First-principles data

Task: estimate the r2SCAN+rVV10 result for the Mössbauer signal from 119Sn nuclei in BaAgSn2S4 (Cmcm).
Answer: isomer shift against CaSnO3 or SnO2 (Sn) 3.30 mm/s, quadrupole splitting (Sn) 0.41 mm/s, field gradient Vzz (Sn) -4.62 ×10²¹ V/m² and field gradient's asymmetry (Sn) 0.68

Q: What does DFT-r2SCAN give for the Mössbauer signal from 119Sn nuclei in ε-Cu3Sn (Pmmn)?
A: The isomer shift against CaSnO3 or SnO2 (Sn) is 1.60 mm/s, the quadrupole splitting (Sn) is 0.14 mm/s, the field gradient Vzz (Sn) is -1.64 ×10²¹ V/m² and the field gradient's asymmetry (Sn) is 0.30.

Task: estimate the DFT-r2SCAN result for the Mössbauer signal from 119Sn nuclei in ScTaSn (P4/nmm).
Answer: isomer shift against CaSnO3 or SnO2 (Sn) 1.66 mm/s, quadrupole splitting (Sn) 0.31 mm/s, field gradient Vzz (Sn) -3.78 ×10²¹ V/m² and field gradient's asymmetry (Sn) 0.00

Task: estimate the DFT-r2SCAN result for the Mössbauer signal from 119Sn nuclei in TiAuSn (P63mc).
Answer: isomer shift against CaSnO3 or SnO2 (Sn) 1.55 mm/s, quadrupole splitting (Sn) -0.74 mm/s, field gradient Vzz (Sn) 8.92 ×10²¹ V/m² and field gradient's asymmetry (Sn) 0.01

Q: What does r2SCAN+rVV10 give for the Mössbauer signal from 119Sn nuclei in Au2SnBi (R3m)?
A: The isomer shift against CaSnO3 or SnO2 (Sn) is 2.41 mm/s, the quadrupole splitting (Sn) is -0.29 mm/s, the field gradient Vzz (Sn) is 3.54 ×10²¹ V/m² and the field gradient's asymmetry (Sn) is 0.00.

Q: What does DFT-r2SCAN give for the 119Sn Mössbauer spectrum of BaLaMnSnO6 (Cm)?
A: The isomer shift against CaSnO3 or SnO2 (Sn) is 0.21 mm/s, the quadrupole splitting (Sn) is 0.85 mm/s, the field gradient Vzz (Sn) is -10.2 ×10²¹ V/m² and the field gradient's asymmetry (Sn) is 0.18.

Q: What does DFT-r2SCAN give for the Mössbauer signal from 119Sn nuclei in Hf2SnC (hafnium tin carbide) (R-3m)?
A: The isomer shift against CaSnO3 or SnO2 (Sn) is 2.02 mm/s, the quadrupole splitting (Sn) is 2.46 mm/s, the field gradient Vzz (Sn) is -29.7 ×10²¹ V/m² and the field gradient's asymmetry (Sn) is 0.00.

Q: What does DFT-r2SCAN give for the 119Sn Mössbauer spectrum of Ni2SnGe (P-6m2)?
A: The isomer shift against CaSnO3 or SnO2 (Sn) is 1.85 mm/s, the quadrupole splitting (Sn) is -0.70 mm/s, the field gradient Vzz (Sn) is 8.50 ×10²¹ V/m² and the field gradient's asymmetry (Sn) is 0.00.

Task: estimate the DFT-r2SCAN result for the Mössbauer signal from 119Sn nuclei in Rb2SnW3O12 (C2).
Answer: isomer shift against CaSnO3 or SnO2 (Sn) -0.03 mm/s, quadrupole splitting (Sn) 0.13 mm/s, field gradient Vzz (Sn) -1.42 ×10²¹ V/m² and field gradient's asymmetry (Sn) 0.72

Task: estimate the DFT-r2SCAN result for the 119Sn Mössbauer spectrum of La2Ru2Sn (C2/c).
Answer: isomer shift against CaSnO3 or SnO2 (Sn) 1.72 mm/s, quadrupole splitting (Sn) 0.78 mm/s, field gradient Vzz (Sn) -9.44 ×10²¹ V/m² and field gradient's asymmetry (Sn) 0.11

Q: What does r2SCAN+rVV10 give for the Mössbauer signal from 119Sn nuclei in SnO (tin monoxide) (Pca21)?
A: The isomer shift against CaSnO3 or SnO2 (Sn) is 2.71 mm/s, the quadrupole splitting (Sn) is 2.21 mm/s, the field gradient Vzz (Sn) is -26.4 ×10²¹ V/m² and the field gradient's asymmetry (Sn) is 0.24.

Q: What does r2SCAN+rVV10 give for the Mössbauer signal from 119Sn nuclei in SnGe2Cl6 (C2/c)?
A: The isomer shift against CaSnO3 or SnO2 (Sn) is 3.80 mm/s, the quadrupole splitting (Sn) is 1.10 mm/s, the field gradient Vzz (Sn) is -13.3 ×10²¹ V/m² and the field gradient's asymmetry (Sn) is 0.07.

Task: estimate the r2SCAN+rVV10 result for the Mössbauer signal from 119Sn nuclei in BaSn2Bi (Cmcm).
Answer: isomer shift against CaSnO3 or SnO2 (Sn) 2.66 mm/s, quadrupole splitting (Sn) 1.24 mm/s, field gradient Vzz (Sn) -14.2 ×10²¹ V/m² and field gradient's asymmetry (Sn) 0.55

Q: What does r2SCAN+rVV10 give for the Mössbauer signal from 119Sn nuclei in CaIrSn (P4/nmm)?
A: The isomer shift against CaSnO3 or SnO2 (Sn) is 1.67 mm/s, the quadrupole splitting (Sn) is 0.31 mm/s, the field gradient Vzz (Sn) is -3.73 ×10²¹ V/m² and the field gradient's asymmetry (Sn) is 0.00.

Task: estimate the DFT-r2SCAN result for the 119Sn Mössbauer spectrum of Au4Ga2Sn (R-3m).
Answer: isomer shift against CaSnO3 or SnO2 (Sn) 1.99 mm/s, quadrupole splitting (Sn) 0.40 mm/s, field gradient Vzz (Sn) -4.80 ×10²¹ V/m² and field gradient's asymmetry (Sn) 0.00

Task: estimate the DFT-r2SCAN result for the Mössbauer signal from 119Sn nuclei in Hf4ZnSnC2 (P-6m2).
Answer: isomer shift against CaSnO3 or SnO2 (Sn) 2.01 mm/s, quadrupole splitting (Sn) 2.46 mm/s, field gradient Vzz (Sn) -29.7 ×10²¹ V/m² and field gradient's asymmetry (Sn) 0.00